With rev-vdW-DF2, we obtain for adsorbed (CH3)2NNH2 on Rh(111) with preadsorbed F at 9.9 atoms/nm² (in-plane cell area 1.01 nm²) (remark: this method missed its lab check on clean surfaces) an adsorption energy ΔE$_{ads}$ (exothermic negative) of -3.10 eV and a change in adsorption energy relative to the clean surface (positive = weaker binding) of -1.40 eV.

With rev-vdW-DF2, we obtain for WF$_{6}$/Ru(10-10), clean surface (non-dissociative adsorption, θ = 1.09 nm⁻²) (remark: the same calculation in r2SCAN+rVV10 missed its lab check) an adsorbate binding energy E$_{b}$ (more negative = stronger binding) of -1.87 eV.

With optB88-vdW//rev-vdW-DF2, we obtain for N$_{2}$O adsorbed on Ir(111) precovered with 1.9 hfac per nm² (1.61 nm² cell, hfac: hexafluoroacetylacetonate) (remark: the same calculation in rev-vdW-DF2 missed its lab check on clean surfaces) an adsorption energy ΔE$_{ads}$ (exothermic negative) of -0.47 eV.

Calculations on HCOOH on I-precovered Mo(110) (5.3 I/nm²) (simulation cell of 1.12 nm² in the surface plane) with r2SCAN+rVV10//rev-vdW-DF2 (remark: the same calculation in rev-vdW-DF2 missed its lab check on clean surfaces) yield an adsorption energy ΔE$_{ads}$ (exothermic negative) of -1.09 eV and a change in adsorption energy relative to the clean surface (positive = weaker binding) of 0.85 eV.